amorphous HfO2 with 6.7 OH per nm², reaction InCp → In* + C5H5* (InCp = (cyclopentadienyl)indium), 1.19 nm² cell by r2SCAN+rVV10 (remark: this method missed its lab check on barriers; one patch of a glass that a learned potential made) → ETS − EIS, with the adsorbed state as initial state (IS) 0.66 eV, TS energy relative to separated reactants -0.20 eV
α-cristobalite SiO2(101) slab terminated with NH2 at 4.9 groups/nm², reaction N-H* + Hf(NEtMe)4 → N-Hf(NEtMe)3* + HNEtMe (Hf(NEtMe)4 = tetrakis(ethylmethylamido)hafnium), 1.63 nm² periodic slab model by r2SCAN+rVV10 (remark: this method missed its lab check on barriers; the slab has a lower form; the surface is metastable, as it has a lower form) → ETS − EIS, with the adsorbed state as initial state (IS) 0.40 eV, TS energy relative to separated reactants -0.52 eV
amorphous MoO3 with an OH density of 4.1 nm⁻², as a model of native Mo oxide, reaction Mo(PhEt)2 → C16H19Mo* + H* (by C-H scission; Mo(PhEt)2 = bis(ethylbenzene)molybdenum), 1.46 nm² periodic slab model by optB88-vdW//r2SCAN+rVV10 (remark: r2SCAN+rVV10 missed its lab check on barriers; a higher saddle may lie on the way; a lower path may exist; one patch of a glass that a learned potential made) → ETS − EIS, with the adsorbed state as initial state (IS) 2.39 eV, TS energy relative to separated reactants -0.42 eV
clean (0001) facet of Co, reaction Ru(EtCp)2 → C14H17Ru* + H* (by C-H scission; Ru(EtCp)2 = bis(ethylcyclopentadienyl)ruthenium) at a full inhibitor layer of acetic acid (bound by AcOH → C2H3O2* + ½ H2; 6.8 per nm²), less one molecule per cell,, 1.47 nm² periodic slab model by rev-vdW-DF2//r2SCAN+rVV10 (remark: not checked against measurements) → ETS − EIS, with the adsorbed state as initial state (IS) 1.29 eV
clean (0001) facet of Ru, reaction C5H9O2* + H2O → tBuCOOH + OH* at a full inhibitor layer of pivalic acid (bound by tBuCOOH → C5H9O2* + ½ H2; 3.8 per nm²), 1.57 nm² periodic slab model by rev-vdW-DF2//r2SCAN+rVV10 (remark: r2SCAN+rVV10 missed its lab check on layers' densities and losses) → ETS − EIS, with the adsorbed state as initial state (IS) 0.80 eV, TS energy relative to separated reactants -0.10 eV, final-state energy with products adsorbed, relative to reactants at infinite separation -0.12 eV, overall energy change of reaction from isolated reactants to isolated products 0.81 eV, net reaction energy with reactants and products at infinite separation and the surface annealed 0.57 eV, ΔE_des (gaseous product) 0.93 eV
bare C54-TiSi2(001), reaction [C2H3O2]* + Hf(NMe2)4 → NMe2* + [C2H3O2]Hf(NMe2)3* (Hf(NMe2)4 = tetrakis(dimethylamido)hafnium) at a full inhibitor layer of acetic acid (bound by AcOH → C2H3O2* + H*; 3.2 per nm²), less one molecule per cell,, 1.57 nm² cell by rev-vdW-DF2//r2SCAN+rVV10 (remark: not checked against measurements; an unconfirmed saddle; the slab has a lower form) → ETS − EIS, with the adsorbed state as initial state (IS) 1.86 eV
β-Si3N4(0001) slab with coverages of 6.0 nm⁻² for Si-H and 6.0 nm⁻² for NH, reaction N-H* + Ru(dmbd)(CO)3 → N-Ru(CO)3(dmbd·H)* (Ru(dmbd)(CO)3 = tricarbonyl(2,3-dimethylbutadiene)ruthenium), 1.50 nm² periodic slab model by optB88-vdW//r2SCAN+rVV10 (remark: r2SCAN+rVV10 missed its lab check on barriers; a lower path may exist) → ETS − EIS, with the adsorbed state as initial state (IS) 3.17 eV, TS energy relative to separated reactants 2.40 eV
bare W2N(001) (tetragonal, β-Mo2N-type), reaction HfCl4 → HfCl3* + Cl*, 1.46 nm² periodic slab model by r2SCAN+rVV10 (remark: this method missed its lab check on barriers; the slab has a lower form) → ETS − EIS, with the adsorbed state as initial state (IS) 0.83 eV, TS energy relative to separated reactants -3.93 eV
amorphous TiO2 with 4.1 OH per nm², carrying the product of O-H* + MoCp2H2 → O-MoH(C5H5)2* + H2, reaction MoH(C5H5)2* + H2 → MoH2(C5H5)* + CpH, 1.46 nm² cell by rev-vdW-DF2//r2SCAN+rVV10 (remark: not checked against measurements; a lower path may exist; one patch of a glass that a learned potential made; the adsorbed and transition states count from slightly different forms of the surface; the reference surface relaxed to a lower form; the surface rearranged as it relaxed) → ETS − EIS, with the adsorbed state as initial state (IS) 1.64 eV
a-Si2N2O (NH2: 1.7 nm⁻², OH: 3.4 nm⁻², NH: 3.4 nm⁻²), reaction N-H* + Ru(dmbd)(CO)3 → N-Ru(CO)3(dmbd·H)* (Ru(dmbd)(CO)3 = tricarbonyl(2,3-dimethylbutadiene)ruthenium), 1.18 nm² periodic slab model by r2SCAN+rVV10 (remark: this method missed its lab check on barriers; a lower path may exist; its edge-sharing tetrahedra may be unusually reactive; one patch of a glass that a learned potential made; the slab has a lower form) → ETS − EIS, with the adsorbed state as initial state (IS) 1.96 eV, TS energy relative to separated reactants 1.12 eV
pristine TiN(100), reaction C2F3O2* → C2F3O* + O* at a full inhibitor layer of CF3COOH (bound by CF3COOH → C2O2F3* + ½ H2; 5.6 per nm²), 1.78 nm² periodic slab model by rev-vdW-DF2//r2SCAN+rVV10 (remark: r2SCAN+rVV10 missed its lab check on layers' densities and losses) → Ea 2.69 eV
amorphous InGaZnO4 with 6.9 OH/nm², reaction Ru(dmbd)(CO)3 → RuC9H10O3* (in which its C bonds to the surface's O; Ru(dmbd)(CO)3 = tricarbonyl(2,3-dimethylbutadiene)ruthenium), 1.16 nm² periodic slab model by rev-vdW-DF2//r2SCAN+rVV10 (remark: r2SCAN+rVV10 missed its lab check on barriers; one patch of a glass that a learned potential made; the slab has a lower form) → ETS − EIS, with the adsorbed state as initial state (IS) 0.90 eV, TS energy relative to separated reactants 0.17 eV